Compound	Space group	System	Functional	Lowest optical phonon at the zone centre (negative if imaginary) [cm⁻¹]
Al₄NP₂As	Cm	using the Ga₄NP₂As cell parameters	r2SCAN	104.2
β-InSe	-	-	PET-OMAD-S+D3(BJ) (machine-learned potential)	13.50